Calculations on IrMg3O6 [#148] with r²SCAN yield a D_calc of 5.54 g/cm3 and a cohesive energy (E_coh) of 5.00 eV atom⁻¹. Calculations on O6PdV2Zn [#12] with r²SCAN+U yield a D_calc of 5.31 g/cm3, an energy relative to competing phases of 53 meV atom⁻¹ and a density of states at the Fermi level of 0.10 per eV per atom.